formula, case, theory, remark, result
neutral Mn atom interacting with a neutral Pb atom in vacuum, "lowest-lying state found, measured from the free-atom dissociation limit", scalar-relativistic ωB97M-V, not checked against measurements, E_int at R = 0.8 Å 472.3 eV; E_int at R = 0.9 Å 296.0 eV
(110)-oriented TiO2/SiO2 superlattice in the rutile structure, "3 and 1 cation planes in turn, stress-free, space group Pmma", r²SCAN+rVV10, not checked against measurements; functionals give different space groups, O contribution to the valence band maximum 0.98; normalized projection of the CBM onto Ti atoms 0.92; normalized projection of the CBM onto O atoms 0.06
"In-Ga-Zn oxide (amorphous, 1:2:1 metal atomic ratio)", "O atom (of a hydroxyl; neighbours Ga at 1.87 Å (which has 4 O), Zn at 1.98 Å (4 O); H at 0.987 Å; 0.99 Å from the defect) at interstitial H (charge +1; as a hydroxyl; nearest metals Zn at 2.4 Å, Ga at 2.4 Å, In at 2.4 Å, Ga at 2.8 Å and In at 2.8 Å)", LAK ΔSCF on r²SCAN geometries, "a learned potential made the glass; without the cell's charged background, about 0.2 eV higher per unit of positive charge", O 1s core-level binding energy shift relative to the O average in the defect-free film 1.54 eV
gas-phase reaction SbI3 → SbI2 + I, -, PBE0-D3(BJ), -, ΔH_diss(298 K) of the bond 202.4 kJ mol⁻¹; reaction entropy at a temperature of 298 K and a pressure of 1 bar 138 J/(mol K)